Computed values

Task: estimate the HSE06 result for Y2FeCoGe4 [P1].
Answer: calculated energy band gap 0.00 eV